Calculations on WMo2Si6 (space group C222) (-3% uniaxial strain along [010]) with PET-OMAD-S (machine-learned potential) yield a ΔE vs. the undeformed cell of 13.78 meV atom⁻¹ and a uniaxial normal stress (compression negative) of -11.73 GPa.
With DFT-PBE, we obtain for SnSi6Ge7 (space group C2) (-1% (100) biaxial strain) (remark: doubtful: it includes the strain energy of another functional's geometry) a ΔE vs. the undeformed cell of 7.217 meV atom⁻¹.
With SevenNet-l3i5 (machine-learned potential), we obtain for a sheet of GaTe (+1.5% uniaxial strain in its plane, at right angles to a shortest lattice vector) a ΔE vs. the undeformed cell of 1.040 meV atom⁻¹ and a uniaxial stress (tension positive) of 0.605 N/m.
With BLYP, we obtain for Ruddlesden-Popper Sr2ZrO4 (-4.5% (001) biaxial strain) a ΔE vs. the undeformed cell of 54.07 meV atom⁻¹ and a mean in-plane normal stress in the tension-positive convention of -13.12 GPa.